First-principles data

When MnFe4SiB2 (I4/mcm, No. 140) is calculated with r²SCAN, the ε″ (interband, 3 eV) is 11 and the ε″ (interband, 5 eV) is 8.2. We ran r²SCAN on Sr2PdAu4Sn3 (P-4m2, No. 115) and found that its ε″ (interband, 0.5 eV) is 62, its ε″ (interband, 0.75 eV) is 36, its ε″ (interband, 1 eV) is 24, its ε″ (interband, 1.25 eV) is 16, its ε″ (interband, 1.5 eV) is 16 and its ε″ (interband, 2 eV) is 16. When Ba2RhZn3Ge4 (P-4m2) is calculated with r²SCAN, the ε″ (interband, 3 eV) is 9.7 and the ε″ (interband, 5 eV) is 8.5. When Cu2PdGe (I-4m2, No. 119) is calculated with r²SCAN, the ε″ (interband, 0.5 eV) is 55, the ε″ (interband, 0.75 eV) is 47, the ε″ (interband, 1 eV) is 23, the ε″ (interband, 1.25 eV) is 16, the ε″ (interband, 1.5 eV) is 15 and the ε″ (interband, 2 eV) is 14. We ran r²SCAN on Sc5Ni4Zn (P4/mmm) and found that its ε″ (interband, 3 eV) is 12 and its ε″ (interband, 5 eV) is 9.5. We ran r²SCAN on ScMgRhAu (F-43m, No. 216) and found that its ε″ (interband, 3 eV) is 11 and its ε″ (interband, 5 eV) is 6.6. When BaPd2Ag3 (P6/mmm) is calculated with r²SCAN, the ε″ (interband, 3 eV) is 8.7 and the ε″ (interband, 5 eV) is 3.7. When Cu2HfGe (Cmcm, No. 63) is calculated with r²SCAN, the ε″ (interband, 3 eV) is 16 and the ε″ (interband, 5 eV) is 11. When Ba2Pd6AuB (R-3m, No. 166) is calculated with r²SCAN, the ε″ (interband, 3 eV) is 8.6 and the ε″ (interband, 5 eV) is 5.1. We ran r²SCAN on Y3Cu8Al3 (Immm, No. 71) and found that its ε″ (interband, 0.5 eV) is 105, its ε″ (interband, 0.75 eV) is 69, its ε″ (interband, 1 eV) is 49, its ε″ (interband, 1.25 eV) is 38, its ε″ (interband, 1.5 eV) is 28 and its ε″ (interband, 2 eV) is 14. We ran r2SCAN+rVV10 on Ba3Mg2P4 (C2/m, No. 12) and found that its ε″ (interband, 3 eV) is 8.5 and its ε″ (interband, 5 eV) is 7.8. When Y5CoAg2 (Pbam, No. 55) is calculated with r²SCAN, the ε″ (interband, 0.5 eV) is 75, the ε″ (interband, 0.75 eV) is 53, the ε″ (interband, 1 eV) is 35, the ε″ (interband, 1.25 eV) is 24, the ε″ (interband, 1.5 eV) is 24 and the ε″ (interband, 2 eV) is 16. When CaAgGe (Imm2, No. 44) is calculated with r²SCAN, the ε″ (interband, 3 eV) is 16 and the ε″ (interband, 5 eV) is 5.4. We ran r²SCAN on Ag3Au8Zn2 (Cmmm, No. 65) and found that its ε″ (interband, 3 eV) is 5.6 and its ε″ (interband, 5 eV) is 4.4. When SmAsSe (P4/nmm, No. 129) is calculated with r²SCAN, the ε″ (interband, 3 eV) is 3.9 and the ε″ (interband, 5 eV) is 9.6. When Mg2Ga8Al (P4/mmm, No. 123) is calculated with r²SCAN, the ε″ (interband, 0.5 eV) is 153, the ε″ (interband, 0.75 eV) is 110, the ε″ (interband, 1 eV) is 84, the ε″ (interband, 1.25 eV) is 51, the ε″ (interband, 1.5 eV) is 50 and the ε″ (interband, 2 eV) is 26. We ran r²SCAN on Rh3InAl2 (P4/mmm, No. 123) and found that its ε″ (interband, 3 eV) is 11 and its ε″ (interband, 5 eV) is 5.7. When Cu3Au12Al (P4/mmm, No. 123) is calculated with r²SCAN, the ε″ (interband, 3 eV) is 9.6 and the ε″ (interband, 5 eV) is 4.9. When Sr2GaN (Pnma, No. 62) is calculated with r2SCAN+rVV10, the ε″ (interband, 0.5 eV) is 46, the ε″ (interband, 0.75 eV) is 29, the ε″ (interband, 1 eV) is 14, the ε″ (interband, 1.25 eV) is 8.9, the ε″ (interband, 1.5 eV) is 4.1 and the ε″ (interband, 2 eV) is 3.4. When Sc2IrAu (P4/mmm, No. 123) is calculated with r²SCAN, the ε″ (interband, 0.5 eV) is 38, the ε″ (interband, 0.75 eV) is 29, the ε″ (interband, 1 eV) is 17, the ε″ (interband, 1.25 eV) is 15, the ε″ (interband, 1.5 eV) is 16 and the ε″ (interband, 2 eV) is 8.5. When LiLaSn2 (Cmcm, No. 63) is calculated with r²SCAN, the ε″ (interband, 3 eV) is 16 and the ε″ (interband, 5 eV) is 7.8. We ran r²SCAN on Ti2MoIr (Fm-3m, No. 225) and found that its ε″ (interband, 0.5 eV) is 44, its ε″ (interband, 0.75 eV) is 54, its ε″ (interband, 1 eV) is 22, its ε″ (interband, 1.25 eV) is 16, its ε″ (interband, 1.5 eV) is 25 and its ε″ (interband, 2 eV) is 38. When Sr2AuIn3 (Fmmm, No. 69) is calculated with r²SCAN, the ε″ (interband, 0.5 eV) is 24, the ε″ (interband, 0.75 eV) is 24, the ε″ (interband, 1 eV) is 25, the ε″ (interband, 1.25 eV) is 25, the ε″ (interband, 1.5 eV) is 19 and the ε″ (interband, 2 eV) is 15. We ran r²SCAN on Cu4BiP10 (R3m, No. 160) and found that its ε″ (interband, 3 eV) is 16 and its ε″ (interband, 5 eV) is 11.